With DFT (PBEsol), we obtain for antiperovskite InSc<sub>3</sub>N a density of states within about 0.4 eV of the Fermi level of 0.452 states/eV per atom.